Computed values

Calculations on orthorhombic AlGa4P5(100) surface in Imm2, #44 (5.8 Å thick film) with PET-MAD-S 1.6 (machine-learned potential) yield a surface formation energy of 0.96 J/m².